DFT results

At the ωB97M-V/C-PCM//B3LYP-D4 level, the GeF3-OSiH3 + H3O⁺ acid hydrolysis reaction (aqueous, Ge-O cleavage, SiGe oxide cluster model) (associative attack at 1 molar etchant, with 3 more water molecules included explicitly) (remark: this method missed its lab check) shows a Gibbs energy of the fifth transition state relative to the separated reactants (Ge-O breaks, 25 °C) of 56.0 kJ/mol and a Gibbs energy of the product complex relative to the separated reactants (25 °C) of 5.7 kJ/mol.
At the r2SCAN-D4/SMD//B3LYP-D4 level, aqueous Si-N scission with the HF/H3O⁺ pair as the etchant (Si(NH2)3-N(CH3)SiH3 cluster for SiCN) (associative reaction path, 1 M etchant as a preformed complex, 3 added explicit waters) (remark: this method missed its lab check; in ωB97M-V/SMD it lies below a neighboring minimum, so is no barrier from that side) shows a Gibbs energy of the fifth transition state relative to the separated reactants (H transfer, 25 °C) of -135.0 kJ/mol.